First-principles data

CuAu-ordered CuInS2 (space group P-4m2) by DFT-LDA → GH 28.98 GPa, E_VRH 77.73 GPa, c11 131.3 GPa, c12 44.59 GPa, c13 69.21 GPa
Hf2OSe (space group R3m) by DFT (PBEsol) → volumetric mass density 12.49 g/cm³, nearest-neighbor distance averaged over all atoms 2.403 angstrom, lattice parameter along the a axis 3.262 angstrom
Zr₃C₂ (space group P3̄m1, No. 164), -1.5% equibiaxial strain in (112̄0) by PET-MAD-S 1.6 (machine-learned potential) → minimum optical phonon frequency ω_min at the Γ point (imaginary modes negative) 121.6 cm-1
PdRb₂F₃Cl (space group Amm2, No. 38) by r2SCAN meta-GGA → formation energy -2.20 eV/atom